Calculated properties

Zn$_6$Te$_3$S$_2$Se [P$\bar{4}$m2]
functional: Stillinger-Weber (force field)
elastic stiffness c44: 37.56 GPa
largest normal-mode wavenumber at the simulation cell's Brillouin-zone center: 419.9 cm⁻¹
enthalpy of mixing ΔH$_{mix}$ from the P$\bar{4}$m2 end members Zn$_6$S$_5$Se and Zn$_6$Te$_5$Se: 29.63 meV atom⁻¹

W$_4$Nb [I4/mmm]
functional: PET-OMAD-S (machine-learned potential)
elastic stiffness c44: 104.6 GPa
polycrystalline Poisson's ratio ν (Hill average): 0.325
isotropic aggregate V$_P$: 4.821 km s⁻¹
shear sound speed (polycrystalline): 2.454 km s⁻¹
θ$_D$^el: 324.6 K

lithium selenogallate [I$\bar{4}$2d]
functional: MACE-MPA-0 (machine-learned potential)
elastic stiffness c44: 27.75 GPa
polycrystalline Poisson's ratio ν (Hill average): 0.264
isotropic aggregate V$_P$: 3.691 km s⁻¹
shear sound speed (polycrystalline): 2.089 km s⁻¹
θ$_D$^el: 239.2 K

Si$_3$GeSn$_2$ [I$\bar{4}$m2]
functional: PET-MAD-S 1.6 (machine-learned potential)
elastic stiffness c44: 46.67 GPa

YGe2TaO8 [I-4]
functional: GGA-PBEsol
elastic stiffness c44: 66.92 GPa
polycrystalline Poisson's ratio ν (Hill average): 0.324
isotropic aggregate V$_P$: 6.768 km s⁻¹
shear sound speed (polycrystalline): 3.452 km s⁻¹
θ$_D$^el: 525.6 K

AuPtBa$_2$As$_2$ [P$\bar{6}$m2]
functional: GGA-PBEsol
elastic stiffness c44: 28.62 GPa
polycrystalline Poisson's ratio ν (Hill average): 0.292
isotropic aggregate V$_P$: 3.586 km s⁻¹
shear sound speed (polycrystalline): 1.944 km s⁻¹
θ$_D$^el: 217.5 K

AlGaNP [P3m1]
functional: PET-OMat-S (machine-learned potential)
elastic stiffness c44: 41.74 GPa
polycrystalline Poisson's ratio ν (Hill average): 0.275
calculated Vickers hardness (empirical relation): 7.859 GPa
isotropic aggregate V$_P$: 6.741 km s⁻¹
shear sound speed (polycrystalline): 3.754 km s⁻¹
θ$_D$^el: 494.6 K

GaInSb$_2$ [P3m1]
functional: PET-MAD-S 1.6+D3(BJ) (machine-learned potential)
elastic stiffness c44: 20.54 GPa
polycrystalline Poisson's ratio ν (Hill average): 0.274
calculated Vickers hardness (empirical relation): 3.709 GPa
isotropic aggregate V$_P$: 3.734 km s⁻¹
shear sound speed (polycrystalline): 2.085 km s⁻¹
θ$_D$^el: 218.9 K